DFT results

According to r²SCAN, the (120) surface of tetragonal germanium phosphide [P4<sub>2</sub>/m] has an E<sub>surf</sub> of 0.47 J m-2.
At the r²SCAN level, the (111) surface of tetragonal AlGa<sub>2</sub>Hf [P4/mmm] shows an E<sub>surf</sub> of 0.75 J m-2.
At the GGA-PBEsol level, the (212) surface of tetragonal Ru<sub>2</sub>ScTi [P4/mmm] shows an E<sub>surf</sub> of 2.59 J m-2.
According to r²SCAN, the (001) surface of CaNi2Si2 [I4/mmm] (no spin) has an E<sub>surf</sub> of 1.41 J m-2.
At the r²SCAN level, the (101) surface of tetragonal AgIn<sub>4</sub>Zn [I422] shows an E<sub>surf</sub> of 0.53 J m-2.
According to r²SCAN, the (11-20) surface of AlNbO3 [P-6m2] has an E<sub>surf</sub> of 2.01 J m-2.
At the r²SCAN+D4 level, the (10-1) surface of monoclinic As<sub>4</sub>Bi<sub>4</sub>O<sub>11</sub>S [Pc] shows an E<sub>surf</sub> of 0.54 J m-2.
At the r²SCAN level, the (100) surface of cubic GeIrMo<sub>6</sub> [Pm-3] shows an E<sub>surf</sub> of 2.66 J m-2.